At the transition-state theory on HSE06-D3(BJ)//r²SCAN+rVV10 level, the reaction [C2H5O]* + MoO2Cl2 → Cl* + [C2H5O]MoO2Cl at a full inhibitor layer of ethanol (bound by EtOH + OH* → C2H5O* + H2O; 3.4 per nm²) on amorphous SiO2 with 4.1 OH per nm² (1.45 nm² cell, gas at 10 Pa) (remark: not checked against measurements; an unconfirmed saddle; one patch of a glass that a learned potential made; the slab has a lower form; with estimated vibrations) shows an activation energy for reaction out of the adsorbed state from the Arrhenius equation at 400 °C of 1.18 eV, a log10 of the rate constant from the adsorbed state in s⁻¹ at 400 °C of 2.7, a log10 of the rate constant of the reverse reaction in s⁻¹ at 400 °C of 8.4 and a log10 of the reaction probability per impingement at T = 400 °C of -9.5.

According to transition-state theory on HSE06-D3(BJ)//r²SCAN+rVV10, the reaction C2H5O* + H2O → EtOH + OH* at a full inhibitor layer of ethanol (bound by EtOH + OH* → C2H5O* + H2O; 5.9 per nm²) on amorphous HfO2 with 6.7 OH per nm² (1.19 nm² cell, gas at 10 Pa) (remark: r2SCAN+rVV10 missed its lab check on layers' densities and losses; one patch of a glass that a learned potential made; the reference surface relaxed to a lower form) has an activation energy for reaction out of the adsorbed state from the Arrhenius equation at 250 °C of 0.65 eV, a log10 of the rate constant from the adsorbed state in s⁻¹ at 250 °C of 6.7, a log10 of the rate constant of the reverse reaction in s⁻¹ at 250 °C of 12.0, an Arrhenius activation energy of the gaseous product's desorption step, 250 °C of 0.48 eV, a log10 k in s⁻¹ for the product desorption step at 250 °C of 12.9 and a log10 of the reaction probability per impingement at T = 250 °C of -1.6.

At the transition-state theory on rev-vdW-DF2//r²SCAN+rVV10 level, the reaction WCl5 → WCl4* + Cl* at a full inhibitor layer of butanethiol (bound by BuSH → C4H9* + S* + ½ H2; 2.7 per nm²) on bare tungsten(110) (supercell area 1.48 nm², p_gas = 10 Pa) (remark: not checked against measurements; from a constrained structure, not a true saddle; the adsorbed precursor is ionized, so this holds only at about one per cell; the inhibitors move aside, over an unknown barrier; the rate leaves out the wait in a deeper state, so may be far too fast; the top may be a constrained point on the way into the layer; with estimated vibrations) shows an activation energy for reaction out of the adsorbed state from the Arrhenius equation at 400 °C of 0.37 eV, a log10 of the rate constant from the adsorbed state in s⁻¹ at 400 °C of 9.4 and a log10 of the forward rate per site in s⁻¹ at 400 °C, ignoring the reverse reaction of 4.0.

At the transition-state theory on rev-vdW-DF2//r²SCAN+rVV10 level, the reaction MoO2Br2 → MoO2Br* + Br* at a full inhibitor layer of acetic acid (bound by AcOH → C2H3O* + O* + ½ H2; 3.9 per nm²) on bare molybdenum(110) (supercell area 1.54 nm², p_gas = 10 Pa) (remark: not checked against measurements; an unconfirmed saddle; with estimated vibrations) shows an activation energy for reaction out of the adsorbed state from the Arrhenius equation at 400 °C of 0.21 eV, a log10 of the rate constant from the adsorbed state in s⁻¹ at 400 °C of 11.7, a log10 of the rate constant of the reverse reaction in s⁻¹ at 400 °C of 10.4 and a log10 of the forward rate per site in s⁻¹ at 400 °C, ignoring the reverse reaction of 4.1.

At the transition-state theory on r²SCAN+rVV10 level, the reaction [C5H8O2]H* + RuO4 → [C5H8O2]ORuO2(OH)* at a full inhibitor layer of pivalic acid (bound by tBuCOOH + NH2* → C5H9O2* + NH3; 3.4 per nm²) on a-Si₃N₄ with an areal density of 4.3 per nm² for NH₂ and 4.3 per nm² for NH (supercell area 1.16 nm², p_gas = 10 Pa) (remark: not checked against measurements; an unconfirmed saddle; its edge-sharing tetrahedra may be unusually reactive; its electronic state is in doubt; one patch of a glass that a learned potential made; the slab has a lower form; with estimated vibrations) shows an activation energy for reaction out of the adsorbed state from the Arrhenius equation at 250 °C of 1.16 eV, a log10(ν / s⁻¹) of the reaction out of the adsorbed state at 250 °C of 12.1 and a log10 of the rate constant from the adsorbed state in s⁻¹ at 250 °C of 1.0.

According to transition-state theory on rev-vdW-DF2//r²SCAN+rVV10, the reaction Hf(NEtMe)4 → C12H31HfN4* + H* (by C-H scission; Hf(NEtMe)4 = tetrakis(ethylmethylamido)hafnium) at a full inhibitor layer of butanethiol (bound by BuSH → C4H9S* + ½ H2; 5.7 per nm²), less one molecule per cell, on bare ruthenium(0001) (supercell area 1.57 nm², p_gas = 10 Pa) (remark: not checked against measurements; with estimated vibrations) has an activation energy for reaction out of the adsorbed state from the Arrhenius equation at 250 °C of 1.93 eV, a log10 of the rate constant from the adsorbed state in s⁻¹ at 250 °C of -8.9, a log10 of the rate constant of the reverse reaction in s⁻¹ at 250 °C of 8.6 and a log10 of the reaction probability per impingement at T = 250 °C of -24.3.

According to transition-state theory on r²SCAN+rVV10, the reaction Hf(OiPr)4 → C12H27HfO4* + H* (by C-H scission, on the surface's metal atoms; Hf(OiPr)4 = tetraisopropoxohafnium) on pristine (100) surface of TiN (supercell area 1.78 nm², p_gas = 10 Pa) (remark: this method missed its lab check on sticking probabilities) has an activation energy for reaction out of the adsorbed state from the Arrhenius equation at 250 °C of 1.67 eV, a log10(ν / s⁻¹) of the reaction out of the adsorbed state at 250 °C of 12.4, a log10 of the rate constant from the adsorbed state in s⁻¹ at 250 °C of -3.7, a log10 of the rate constant of the reverse reaction in s⁻¹ at 250 °C of 2.5 and a log10 of the reaction probability per impingement at T = 250 °C of 0.0.

At the transition-state theory on r²SCAN+rVV10 level, the reaction O-[C6H15Si]* + MoO2Cl2 → O-MoOCl2(O[C6H15Si])* at a full inhibitor layer of butyl(dimethylamino)dimethylsilane (bound by SiMe2(nBu)(NMe2) + H* → SiC6H15* + C2H7N; 2.7 per nm²) on amorphous Al2O3 with 7.2 OH per nm² (1.11 nm² cell, gas at 10 Pa) (remark: not checked against measurements; a higher saddle may lie on the way; an unconfirmed saddle; one patch of a glass that a learned potential made; the slab has a lower form; with estimated vibrations) shows an activation energy for reaction out of the adsorbed state from the Arrhenius equation at 400 °C of 1.19 eV, a log10(ν / s⁻¹) of the reaction out of the adsorbed state at 400 °C of 11.4, a log10 of the rate constant from the adsorbed state in s⁻¹ at 400 °C of 2.5, a log10 of the rate constant of the reverse reaction in s⁻¹ at 400 °C of 2.0 and a log10 of the forward rate per site in s⁻¹ at 400 °C, ignoring the reverse reaction of -7.3.

At the transition-state theory on rev-vdW-DF2//r²SCAN+rVV10 level, the reaction [C2H3O2]* + Ru(tmm)(CO)3 → [C2H3O2]Ru(tmm)(CO)2* + CO (Ru(tmm)(CO)3 = tricarbonyl(trimethylenemethane)ruthenium) at a full inhibitor layer of acetic acid (bound by AcOH → C2H3O2* + H*; 3.2 per nm²) on bare C54-TiSi2(001) (1.57 nm² cell, gas at 10 Pa) (remark: not checked against measurements; the slab has a lower form; with estimated vibrations) shows an activation energy for reaction out of the adsorbed state from the Arrhenius equation at 250 °C of 1.78 eV, a log10 of the rate constant from the adsorbed state in s⁻¹ at 250 °C of -4.0, a log10 of the rate constant of the reverse reaction in s⁻¹ at 250 °C of -2.1, an Arrhenius activation energy of the gaseous product's desorption step, 250 °C of 1.00 eV, a log10 k in s⁻¹ for the product desorption step at 250 °C of 6.0 and a log10 of the reaction probability per impingement at T = 250 °C of -18.6.

At the transition-state theory on optB88-vdW//r²SCAN+rVV10 level, the reaction O-H* + Ru(tmm)(CO)3 → O-Ru(CO)3(tmm·H)* (Ru(tmm)(CO)3 = tricarbonyl(trimethylenemethane)ruthenium) on amorphous MoO₃ with an OH density of 4.1 nm⁻², as a model of native Mo oxide (supercell area 1.46 nm², p_gas = 10 Pa) (remark: r2SCAN+rVV10 missed its lab check on sticking probabilities; one patch of a glass that a learned potential made) shows an activation energy for reaction out of the adsorbed state from the Arrhenius equation at 250 °C of 0.82 eV, a log10 of the rate constant from the adsorbed state in s⁻¹ at 250 °C of 5.0, a log10 of the rate constant of the reverse reaction in s⁻¹ at 250 °C of 0.4 and a log10 of the forward rate per site in s⁻¹ at 250 °C, ignoring the reverse reaction of -0.4.

At the transition-state theory on rev-vdW-DF2//r²SCAN+rVV10 level, the reaction MoO2Cl2 → MoO2Cl* + Cl* on bare platinum(111) (supercell area 1.07 nm², p_gas = 10 Pa) (remark: this method missed its lab check on sticking probabilities; a higher saddle may lie on the way; a lower path may exist; its electronic state is in doubt; the adsorbed molecule has a nearly broken bond) shows an activation energy for reaction out of the adsorbed state from the Arrhenius equation at 250 °C of 0.10 eV, a log10 of the rate constant from the adsorbed state in s⁻¹ at 250 °C of 12.2 and a log10 of the forward rate per site in s⁻¹ at 250 °C, ignoring the reverse reaction of 4.2.

At the transition-state theory on optB88-vdW//r²SCAN+rVV10 level, the reaction SiMe2(tBu)(NMe2) → C8H20NSi* + H* (by C-H scission; SiMe2(tBu)(NMe2) = (tert-butyl)(dimethylamino)dimethylsilane) on bare copper(111) (supercell area 0.88 nm², p_gas = 10 Pa) (remark: r2SCAN+rVV10 missed its lab check on sticking probabilities) shows an activation energy for reaction out of the adsorbed state from the Arrhenius equation at 250 °C of 0.89 eV, a log10 of the rate constant from the adsorbed state in s⁻¹ at 250 °C of 3.2, a log10 of the rate constant of the reverse reaction in s⁻¹ at 250 °C of 12.1 and a log10 of the reaction probability per impingement at T = 250 °C of -6.3.

At the transition-state theory on HSE06-D3(BJ)//r²SCAN+rVV10 level, the reaction O-H* + Ru(tmm)(CO)3 → O-Ru(CO)3(tmm·H)* (Ru(tmm)(CO)3 = tricarbonyl(trimethylenemethane)ruthenium) at a full inhibitor layer of aniline (bound by aniline + OH* → C6H6N* + H2O; 2.7 per nm²) on amorphous TiO₂ surface with an OH density of 4.1 nm⁻² (supercell area 1.46 nm², p_gas = 10 Pa) (remark: not checked against measurements; an unconfirmed saddle; one patch of a glass that a learned potential made; with estimated vibrations) shows an activation energy for reaction out of the adsorbed state from the Arrhenius equation at 250 °C of 1.61 eV, a log10 of the rate constant from the adsorbed state in s⁻¹ at 250 °C of -3.0 and a log10 of the reaction probability per impingement at T = 250 °C of -12.3.

According to transition-state theory on ωB97M-V//r²SCAN+rVV10, the reaction O-H* + Hf(NMe2)4 → O-Hf(NMe2)3* + HNMe2 (Hf(NMe2)4 = tetrakis(dimethylamido)hafnium) at a full inhibitor layer of (dimethylamino)trimethylsilane (bound by SiMe3(NMe2) + H* → SiC3H9* + C2H7N; 3.0 per nm²) on hydroxylated monoclinic ZrO₂ (1̄11) surface with a bridging OH density of 4.5 nm⁻² (supercell area 1.33 nm², p_gas = 10 Pa) (remark: not checked against measurements; from a constrained structure, not a true saddle; with estimated vibrations) has an activation energy for reaction out of the adsorbed state from the Arrhenius equation at 250 °C of 3.78 eV, a log10 of the rate constant from the adsorbed state in s⁻¹ at 250 °C of -29.3 and a log10 of the reaction probability per impingement at T = 250 °C of -42.0.